Calculated properties

* lacunar spinel V4AlS8 (F-43m, no. 216): r2SCAN meta-GGA E_coh 4.72 eV per atom
* Li2WO6Te (P2_1/c, no. 14): r2SCAN meta-GGA E_coh 5.06 eV per atom
* gahnite (zinc aluminate): r2SCAN meta-GGA E_coh 5.75 eV per atom
* cubic BaZrO3 (Pm-3m): r2SCAN meta-GGA E_coh 6.83 eV per atom
* vacancy-ordered double perovskite Cs2SnBr6 (Fm-3m): r2SCAN+rVV10 E_coh 3.01 eV per atom
* ilmenite-type cobalt titanate: r2SCAN meta-GGA E_coh 6.05 eV per atom
* Ag8GeS6 (Pna2_1, no. 33): r2SCAN meta-GGA E_coh 3.20 eV per atom
* Na2Mg(CO3)2 (R-3): r2SCAN meta-GGA E_coh 5.32 eV per atom